First-principles data

| Compound | Symmetry | Case | Functional | Remark | Result |
|---|---|---|---|---|---|
| the gas-phase dissociation HCOOMe → CH3OCO + H | - | parent molecule: methyl formate | ωB97M-V//ωB97X-D3(BJ) | not checked against measurements | BDE at 0 K 4.22 eV |
| Mo (110), bare | - | bis(acetylacetonato)dioxomolybdenum adsorbed on a full inhibitor layer of butanethiol (bound by BuSH → C4H9S* + ½ H2; 5.9 per nm²), 1.54 nm² supercell, gas pressure 10 Pa | transition-state theory on optB88-vdW//r2SCAN+rVV10 | not checked against measurements; with estimated vibrations | log10 θ_mol,eq (fractional, non-reactive) at 250 °C -6.5 |
| gaseous ReBr4⁻ | - | quintet, anion of: rhenium tetrabromide | ωB97X-D3(BJ) | - | zero-point energy 0.082 eV; smallest harmonic wavenumber 24 cm^-1; highest harmonic frequency 254 cm^-1 |
| amorphous In-Ga-Zn-O (In:Ga:Zn = 10:1:1) | - | O atom (neighbours In at 2.08 Å (which has 5 O), In at 2.14 Å (5 O), In at 2.20 Å (6 O); 2.54 Å from the defect) at interstitial H (charge -1; as H on metal; nearest metals In at 1.9 Å, In at 1.9 Å, In at 2.4 Å, Zn at 2.7 Å and In at 3.0 Å) | r2SCAN | such values missed their lab check; a learned potential made the glass; usually not the lowest form at this charge | NQCC C_Q for ¹⁷O 5.12 MHz; EFG tensor asymmetry 0.07 |
| amorphous HfO2 with 6.7 OH per nm² | - | reaction O-H* + WF6 → O-WF5* + HF, 1.19 nm² cell | ωB97M-V//r2SCAN+rVV10 | r2SCAN+rVV10 missed its lab check on barriers; a higher saddle may lie on the way; a lower path may exist; one patch of a glass that a learned potential made | energy of the transition state with respect to the separated reactants -1.19 eV |
| gaseous Sb4 | - | name: tetraantimony | B2GP-PLYP-D3(BJ)//ωB97X-D3(BJ) | not checked against measurements | IP_vert 8.00 eV; adiabatic ionisation potential (AIP) 7.60 eV; electron affinity E(optimized neutral) − E(optimized anion) 0.70 eV |
| H3O⁺-assisted hydrolysis of Sn(OH)3–OSn(OH)3 (a cluster mimicking SnO2) at the Sn–O bond in water | - | 6 additional explicit water molecules, 1 M etchant, hydrolysis | ωB97M-V/SMD//B3LYP-D4 | this method missed its lab check; includes the metal's uptake of water; the metal may hold too few waters; forms with a further bridge, which can be much lower, were left out | relative electronic energy of the pre-reactive complex (separated reactants set to zero) -183.1 kJ mol⁻¹; transition-state electronic energy for Sn–O bond cleavage relative to separated reactants -138.7 kJ mol⁻¹; electronic energy of the exit-channel complex relative to the separated-reactant asymptote -137.9 kJ mol⁻¹ |
| gas-phase reaction Al(C2H5)2(hfac) → AlH(C2H5)(hfac) + C2H4 | - | hfac: hexafluoroacetylacetonate | transition-state theory on PBE0-D3(BJ) with Lindemann falloff | the same calculation in ωB97M-V missed its lab check on main-group rates | log10 k (s⁻¹) at 300 °C in 100 Pa N2 -6.1 |
| Si(100)-(2×1) with the dangling bond of every dimer atom saturated by one Cl | - | C atom (in CH3; bonded to 3 H, and to Si of the surface) of reacted AlMe2Cl (split into CH3AlCl2 (with Cl from the slab, with no bond to the surface) and CH3 (on Si)), coverage = 0.85/nm2 | r2SCAN on r2SCAN+rVV10 geometries | other products may be lower | ground-state q_Bader(C) -0.82 e; Bader charge on C in the core-hole state, including the charge of the hole -1.50 e; change in adsorbate Bader electron population from the ground state to the core-hole state (overestimates electron transfer) 0.30 |
| gas-phase reaction Ru(tmm)(CO)2 + Si(OH)(CH3)(OSiH3)2 → RuH(OSi(CH3)(OSiH3)2)(tmm)(CO)2 | - | second reactant: a molecular model of a silanol beside a methyl; surface modeled: a low-k organosilicate; tmm: trimethylenemethane | PW6B95-D3(BJ)//ωB97X-D3(BJ) | not checked against measurements | enthalpy of activation at 298 K (triplet pathway, from separated reactants) 231.1 kJ mol⁻¹ |
| w-GaN:Sc with Sc at 41.7% of cation sites, located in every other (0001) cation plane | - | σ = 0, Ga28Sc20N48 supercell | r2SCAN | not checked against measurements | k_t^2 6.5 % |
| SiH + O⁻ channel of DEA to gaseous Si(O)H | - | - | B2GP-PLYP-D3(BJ)//ωB97X-D3(BJ) | not checked against measurements | thermochemical onset at 0 K 4.64 eV |
| CH2 adsorbed on Ir(111) precovered with 7.8 CH3 per nm² | - | 1.03 nm² cell | optB88-vdW//rev-vdW-DF2 | the same calculation in rev-vdW-DF2 missed its lab check on clean surfaces; the layer rearranges into a higher form than its reference, and a lower one may exist; an adsorbed state may be short-lived | energy of formation from CH4(g) and H2(g) 1.71 eV; weakening of adsorption relative to the clean surface (positive if weaker) 1.03 eV |
| reaction Si3H8* + Cl* → SiH3SiH2SiH2* + HCl* on Si-terminated C54-TiSi2(111) precovered with 10.3 Cl per nm² | - | surface cell area 1.36 nm² | harmonic transition-state theory on r2SCAN+rVV10//rev-vdW-DF2 | the same calculation in rev-vdW-DF2 missed its lab check on clean surfaces' barriers; the surface itself rearranges; the layer rearranges into a lower form than its reference; an adsorbed state may be short-lived; it may split as it lands; the layer has a lower arrangement that the search missed; the barrier may be too high, as the path starts above the reactants' lowest state; may include a further rebuilding of the surface | log₁₀(k_1/s⁻¹), forward step, per site with θ = 1 for each adsorbed reactant, T = 200 °C -24.4; log₁₀(k_1/s⁻¹), forward step, per site with θ = 1 for each adsorbed reactant, T = 300 °C -18.3; log₁₀(k_1/s⁻¹), forward step, per site with θ = 1 for each adsorbed reactant, T = 400 °C -14.0 |
| diamond (carbon) | - | arsenic in an interstitial position (As_i), defect charge +1, spin moment 2 μ_B, concentration 1·10²⁰ cm⁻³, neglecting scattering by free electrons and holes | PBEsol (partly with r2SCAN force constants) + T-matrix and Boltzmann transport | the same calculation in r2SCAN missed its lab check on dopants that give free carriers; leaves out scattering by the defect's spin or reorientation; from a small supercell, whose images affect the defect strongly | loss of lattice thermal conductivity (LTC) at room temperature 83 %; extra thermal resistivity at room temperature 2.1 m K/kW |
| the gas-phase reaction Sn(NMe2)(OH)3 → Sn(NMe2)(OH)2 + OH | - | - | a collision-limit estimate on r2SCAN-D4//PBE0-D3(BJ) | not checked against measurements | log10 of an upper bound on the high-pressure rate constant in s⁻¹ at 200 °C -17.4; log10 of an upper bound on the high-pressure rate constant in s⁻¹ at 300 °C -11.2; log10 of an upper bound on the high-pressure rate constant in s⁻¹ at 400 °C -6.8 |
| clean (0001) face of Al2O3 in the alpha phase | - | surface Al atom (bonded to 6 O; 0.7 Å below the adsorbate-free surface's top heavy atom) beside the adsorbed product of the step Hf(NEtMe)4 → Hf(NEtMe)3* + NEtMe*, coverage = 0.73/nm2 | HSE06 ΔSCF on r2SCAN+rVV10 geometries | its lab check passed, but had no case like this; its calibration, in a metal, may not carry over; the product may have lower forms | Al 2p3/2 binding energy (referenced to the vacuum level of the adsorbate-free surface, calibrated to one measured line) 78.49 eV |
| V/1H-WSe2 monolayer with one upper-face Se monovacancy (one V atom, no substrate) | - | binding site reached from above the sheet | r2SCAN+rVV10 | - | Bader partial charge of vanadium 0.84 e; Hirshfeld spin moment of V 1.53 μ_B; total magnetization 1 μ_B; d_min(V–W) 2.57 Å |
| Mo(OH)Cl4* → MoOCl4* + H* on the Si-terminated (10-11) surface of hexagonal MoSi2 | - | - | RPBE//rev-vdW-DF2 | the surface itself rearranges | E_a from the adsorbed reactant 0.88 eV |
| gas-phase reaction Si(iPr)(OMe)3 → Si(OMe)3 + iPr | - | - | a collision-limit estimate on CCSD(T)//PBE0-D3(BJ) | not checked against measurements | log10 of an upper bound on the high-pressure rate constant in s⁻¹ at 200 °C -21.3; log10 of an upper bound on the high-pressure rate constant in s⁻¹ at 300 °C -14.1; log10 of an upper bound on the high-pressure rate constant in s⁻¹ at 400 °C -9.0 |
| reaction [Ta(C2O4)(OH)3(H2O)](aq) ⇌ [Ta(C2O4)(OH)4]⁻(aq) + H⁺(aq) | - | ligand, in any protonation state: oxalate | ωB97M-V/SMD//B3LYP-D4 with no outer waters and a literature proton hydration energy | this method missed its lab check; the method's mean absolute error on like measurements is 4.1 log units | pK_a at 25 °C -0.4; standard reaction Gibbs energy at 25 °C -2.5 kJ mol⁻¹ |
| MnP-type PtSi(010) with one F adatom per surface cell | - | lateral cell area of 134 Å² | PBEsol + spin-orbit coupling + Boltzmann transport | the same calculation in r2SCAN missed its lab check on pure metals | surface diffuseness 1 − p (0 = fully specular) 0.568; Δρ·d per surface, thick-film limit, averaged over current directions 15.76 μΩ cm nm; surface-scattering contribution to the resistivity–thickness product per surface, thick-film limit, current along [100] 16.42 μΩ cm nm; surface-scattering contribution to the resistivity–thickness product per surface, thick-film limit, current along [001] 14.98 μΩ cm nm; diffuse scattering cross-section per defect, σ_diff 33.8 Å²; increase in ρt over the clean surface, normalized to 1 defect per nm² 9.38 μΩ cm nm |
| La2InGe2 | P4/mbm | cell and coordinates from the r²SCAN meta-GGA | PBEsol + Boltzmann transport with a constant mean free path | the same calculation in r2SCAN missed its lab check; the mean Hall coefficient's sign depends on the scattering that is assumed; so anisotropic that a polycrystal's value can lie far from the mean | low-field ordinary Hall constant at 295 K for a field applied along the a direction (positive if hole-like) -0.271 ×10⁻¹⁰ m³/C; normal Hall coefficient at 295 K in a weak magnetic field parallel to c (negative for n-type conduction) 4.70 ×10⁻¹⁰ m³/C; ordinary ⟨R_H⟩ (295 K, B → 0, orientation average) 1.39 ×10⁻¹⁰ m³/C |
| one Bi atom on suspended single-layer 1H-MoSe2 with two adjacent Se2 double vacancies, each an empty column | - | - | RPBE on r2SCAN+rVV10 geometries | the same calculation in r2SCAN+rVV10 missed its lab check | binding energy at the global-minimum site with respect to the free atom, positive if bound 2.28 eV; transition-state energy relative to the isolated atom, for passage through the sheet 0.17 eV; ΔE at the most stable site, relative to an adatom on the defect-free sheet -2.32 eV; energy of the penetration transition state referenced to the adatom on the pristine sheet 0.13 eV |